{"compound": "bond cleavage in adsorbed MoOCl₄ yielding MoCl₄* + O* on the Mo/Si termination of tetragonal MoSi₂(110)", "method": "r2SCAN+rVV10//rev-vdW-DF2", "remark": "this method puts whole depositions too far uphill", "reaction energy with each species adsorbed separately [eV]": -1.09}
{"compound": "Ge(100)-(2×1), with one H on each dimer atom", "system": "etch step (*Ge)2(*GeH)Ge• + HF(g) → (*Ge)2(*GeH)GeF + H(g) (the dangling bond taking F from HF), 1.28 nm² cell", "method": "r2SCAN+rVV10", "remark": "not checked against measurements", "E_rxn (non-interacting products minus non-interacting reactants) [eV]": 1.11}
{"compound": "amorphous Si₄₄O₆₆ (SiOₓ, x = 1.5)", "system": "reaction Si-Si + H2 → Si-H + H-Si of one molecule with one Si-Si bond, representative 2.34 Å Si–Si bond, attacked Si with 2 O + 2 Si neighbours, leaving Si with 4 Si at 96°, 97°, 104° to the bond", "method": "PBE0-D3(BJ) on r2SCAN+rVV10 geometries", "remark": "the same calculation in r2SCAN+rVV10 missed its lab check on reaction energies; the glass is a bond-switching model", "energy change on reaction, starting from the free gas and the gas-free glass (negative when favoured) [eV]": 0.45}
{"compound": "bond-breaking step Al(CH₃)₂ClI* → Al(CH₃)ClI* + CH₃* on η2-CuAl(001) (b < c < a) terminated in Al/Cu", "method": "rev-vdW-DF2", "remark": "this method puts whole depositions too far uphill", "reaction energy with each species adsorbed separately [eV]": -0.55}
{"compound": "monoclinic ZrO₂(-111) bearing 4.5 bridging OH per nm² (hydroxylated)", "system": "reaction O-H* + Zr(NEt2)4 → O-Zr(NEt2)3* + HNEt2 (first ligand exchange), calculated in a cell of 1.33 square nanometers", "method": "HSE06-D3(BJ)//r2SCAN+rVV10", "remark": "not checked against measurements", "E_rxn (non-interacting reactants to non-interacting products) [eV]": -3.22, "reaction energy from separated reactants to separated products at the most favorable site found [eV]": -3.32, "reaction energy from isolated reactants to adsorbed products (before desorption) [eV]": -3.05}
{"compound": "reaction Ta(NH2)(Cp)* + H* → Ta(NH2)* + CpH* on N-terminated ε-TaN(10-11)", "method": "optB88-vdW//rev-vdW-DF2", "remark": "this method puts whole depositions too far uphill", "reaction energy with each species adsorbed separately [eV]": 1.35}
{"compound": "reaction AlH(CH3)2* → Al(CH3)2* + H* on Al-terminated θ-CuAl2(001) precovered with 2.2 Me-amd per nm²", "system": "1.83 nm² cell, Me-amd: N,N'-dimethylacetamidinate", "method": "rev-vdW-DF2", "remark": "this method puts whole depositions too far uphill; the layer has a lower arrangement that the search missed", "reaction energy with each species adsorbed separately [eV]": 0.49}
{"compound": "TiSi₂O₆ in the amorphous state", "system": "reaction Si-O + NH3 → Si-NH2 + H-O of one molecule with one Si-O bond, at one 1.66 Å bond of the attacked SiO4 unit, selected for low transition-state energy, the leaving O bridging 1 Si and 1 Ti at an angle of 142°", "method": "PBE0-D3(BJ) on r2SCAN+rVV10 geometries", "remark": "the same calculation in r2SCAN+rVV10 missed its lab check on reaction energies; a learned potential made the glass; other bonds change too; the search is unsure in glasses with a metal; counted from a lower form of the glass", "energy change on reaction, starting from the free gas and the gas-free glass (negative when favoured) [eV]": -0.17}